formula	space group	functional	remark	net magnetization [μB/atom]
monoclinic MoF₅	C2/m, No. 12	RPBE	it relaxed far from the starting structure	0.00